DFT results

When AuLi5Cl6 (R3) is calculated with DFT-LDA, the mean atomic volume is 19.7 A^3/atom. We ran DFT (PBEsol) on monoclinic GaAlO3 (C2/m) and found that its reciprocal of the direction-averaged inverse hole effective mass is 4.030 m_0. When HfMoFe2Sb2 (R3m) (+1.5% biaxial strain in the (0001) plane) is calculated with DFT (PBEsol), the a-axis length is 4.250 Å, the lattice parameter c is 20.07 Å, the density is 9.992 g cm⁻³, the mean nearest-neighbour distance is 2.468 Å, the shortest bond length from Hf to its first coordination sphere is 2.593 Å and the longest center-to-vertex distance in the Hf coordination polyhedron is 2.993 Å. Experiment gives unstrained VC (NaCl type, Fm-3m) a density of 5.81 g/cm³ (theoretical density). When VC (vanadium carbide) (P-6m2) (+1% equibiaxial strain in (0001)) is calculated with DFT (PBEsol), the a-axis length is 2.834 Å, the lattice parameter c is 2.641 Å, the density is 5.693 g cm⁻³, the mean nearest-neighbour distance is 2.102 Å, the shortest bond length from C to its first coordination sphere is 2.102 Å and the longest center-to-vertex distance in the C coordination polyhedron is 2.102 Å. We ran DFT (PBEsol) on Fe2SeTe (Pmmn) (-1.6% uniaxial strain along [001]) and found that its longest center-to-vertex distance in the Se coordination polyhedron is 2.504 Å and its mean ε_trans is 0.385 %. When NbTaV2Si4 (Pmmm) is calculated with rSCAN (remark: doubtful: it includes the strain energy of another functional's geometry), the E_form is -0.26 eV/atom. We ran r2SCAN meta-GGA on TaNbC (P3m1) (+4.5% (10-10) biaxial strain, out-of-plane dimension fixed) and found that its mean nearest-neighbour distance is 2.202 Å, its shortest bond length from Nb to its first coordination sphere is 2.215 Å and its longest center-to-vertex distance in the Nb coordination polyhedron is 2.270 Å. We ran DFT (PBE) on ordered GeS0.5Se1.5 (C2) ([001] axis strained uniaxially by +0.8%) (remark: without LO-TO splitting) and found that its highest phonon wavenumber at q = 0 (without LO–TO splitting) is 346 1/cm. When B3PSb2 (P3m1) (+1% equibiaxial strain in (0001)) is calculated with PBE+SOC, the computed lowest direct bandgap is 0.738 eV. When Hf3ZrC2N2 (I4/mmm) is calculated with SevenNet-0 (machine-learned potential), the mean atomic volume is 12.3 A^3/atom. We ran GLLB-SC on RbScHf2O6 (Amm2) and found that its effective mass of electrons is 1.76 m_0. We ran PET-MAD-S 1.6 (machine-learned potential) on Al2InN3 (Immm) and found that its bulk elastic modulus is 240 GPa.